Q: What does r²SCAN give for TiPtSi [F-43m, no. 216]?
A: The calculated width of the largest electronic gap close to EF is 1.096 eV and the calculated electronic gap between occupied and empty levels is 1.096 eV.

Q: What does rev-vdW-DF2 give for Sc2Ge2Se3S2 [P-3m1, no. 164]?
A: The calculated E_gap is 0.80 eV.

Measurements on bulk GaN (zincblende, F-43m) find a band gap of 3.3 eV (extrapolated to 0 K).
Q: What does GLLB-SC give for the (110) surface of zinc-blende GaN [F-43m] (4.8 Å film)?
A: The calculated E_gap is 3.03 eV.

Task: estimate the PBE result for C substituting for N (next to 3 Al and 3 Y) in Y2Sc2AlN5 [R3m] (20% C) (remark: doubtful: the moment doesn't fit the electron count, so bands are partly filled on this k-mesh).
Answer: total magnetization of the cell 0.671 μB and largest atomic spin magnetic moment 0.392 μB

Q: What does PBE+D3(BJ) give for neutral V_P in AlGaNP [R3m, no. 160] (28-atom supercell, referenced to the pure elements) (remark: doubtful: it includes the strain energy of another functional's geometry)?
A: The formation energy is 1.48 eV.

Task: estimate the PBE+D3(BJ) result for the (11-20) face of GaAl4Sb5 [R3m, no. 160] (6.5 Å thick layer) (remark: doubtful: it includes the strain energy of another functional's geometry).
Answer: specific surface energy 0.76 J/m^2

Task: estimate the PBEsol result for neutral C_i in SnPtTe4 [P2/m, no. 10] (24-atom supercell, referenced to the pure elements).
Answer: formation energy 3.81 eV

Task: estimate the PBE result for CdMnSSe [R3m, no. 160] (remark: not the ground state).
Answer: net magnetization 1.25 μB/atom

Task: estimate the SevenNet-l3i5 (machine-learned potential) result for the (010) face of TiSiN2O [Cc, no. 9] (11.6 Å thick layer).
Answer: specific surface energy 1.45 J/m^2

Task: estimate the r²SCAN result for the (010) face of baddeleyite-type NbNO [P21/c, no. 14] (7.5 Å thick layer) (remark: doubtful: it includes the strain energy of another functional's geometry).
Answer: specific surface energy 3.02 J/m^2

Task: estimate the optB88-vdW result for Mg_In in InFe3O6 [R3, no. 146] (1 in every 4 substituted) (remark: doubtful: it includes the strain energy of another functional's geometry).
Answer: ΔE_sub -2.57 eV

Task: estimate the RPBE result for an atomically thin sheet of CdI2-type FeBr2 (1L nanosheet).
Answer: calculated E_gap 0.00 eV

Q: What does PBEsol give for the (100) face of FeSbAs [Pmn21, no. 31] (6.0 Å thick layer) (remark: doubtful)?
A: The specific surface energy is 1.38 J/m^2.

Task: estimate the PBE result for the (10-10) surface of LuSc2N3 [P-3m1] (5.6 Å film) (remark: doubtful: it includes the strain energy of another functional's geometry).
Answer: specific surface energy 3.19 J/m^2

Task: estimate the PBE result for GaSb-I.
Answer: atomic volume 29.9 Å³ per atom

Q: What does SevenNet-0 (machine-learned potential) give for neutral V_Si (site 3 of 7) in GeSi7 [Pm, no. 6] (supercell of 32 atoms, under germanium-rich conditions)?
A: The formation energy is 2.00 eV.

Task: estimate the r²SCAN+SOC result for a neutral Ta vacancy (site 1 of 2) in Ta4NbN5 [P-6m2] (40-atom cell).
Answer: average DOS within approximately ±0.4 eV of the Fermi level 0.170 states/eV per atom

Task: estimate the LAK result for the (010) face of SnSiO4 [Cmmm, no. 65] (9.7 Å thick layer).
Answer: ionization potential (IP) 7.27 eV

Q: What does PBE give for Bi substituting for Te (site 2 of 4) in Sb2Te3 [Immm] (8.33% Bi)?
A: The average DOS within approximately ±0.4 eV of the Fermi level is 0.608 states/eV per atom.

Task: estimate the PET-OMAD-S (machine-learned potential) result for neutral V_N (site 1 of 3) in In3AlN3P [Pm, no. 6] (32-atom supercell, referenced to the pure elements).
Answer: formation energy 1.66 eV

Q: What does PBE give for the (110) face of chalcopyrite CuAlS2 [I-42d, no. 122] (7.5 Å thick layer)?
A: The average nearest-neighbor distance is 2.240 Å, the height difference between the highest and lowest nuclei in the film is 6.401 Å and the minimum distance between any two atoms is 2.174 Å.

Q: What does PBE give for the (010) face of In2GaPSb2 [Imm2, no. 44] (13.3 Å thick layer)?
A: The average nearest-neighbor distance is 2.613 Å, the height difference between the highest and lowest nuclei in the film is 11.51 Å and the minimum distance between any two atoms is 2.542 Å.

Q: What does r²SCAN+rVV10 give for neutral V_P in SrIrP [P213, no. 198] (24-atom supercell, referenced to the pure elements) (remark: doubtful: it includes the strain energy of another functional's geometry)?
A: The formation energy is 4.74 eV.

Task: estimate the HSE06 result for Cd substituting for Zn in ZnN2H4Se [P21] (1 in 4).
Answer: calculated width of the largest electronic gap close to EF 3.408 eV and calculated electronic gap between occupied and empty levels 3.408 eV